Computed values

At the HISS level, AgZnGa [I4mm] shows a density of states within about 0.4 eV of the Fermi level of 0.202 states/eV per atom.
According to DFT-LDA, V_{Cr}⁰ in CrTe2I [C2/m] (24-atom cell) (remark: doubtful: the moment doesn't fit the electron count, so bands are partly filled on this k-mesh) has a calculated gap between filled and empty levels of 0.000 eV.